DFT results

GaAs, Ge substituting for Ga (GeGa), charge state +1, free-carrier scattering neglected, defect concentration 1 × 10²⁰ cm⁻³ by PBEsol (partly with r2SCAN force constants) + T-matrix and Boltzmann transport (remark: the same calculation in r2SCAN missed its lab check on dopants that give free carriers; the defect's scattering is probably a little low) → phonon thermal conductivity degradation (T = 300 K) 4.9 %, defect contribution to the thermal resistivity at 300 K 1.4 m K/kW
zinc-blende BP (F4̄3m, no. 216), Zr substituting for B (ZrB), q = +1, Zr relaxed off-site, no electron–phonon scattering, defect density 1e20 cm⁻³ by HSE06 (partly with r2SCAN force constants) + T-matrix and Boltzmann transport (remark: the same calculation in r2SCAN missed its lab check on dopants that give free carriers; from a small supercell, whose images affect the defect strongly) → phonon thermal conductivity degradation (T = 300 K) 76 %, defect contribution to the thermal resistivity at 300 K 5.8 m K/kW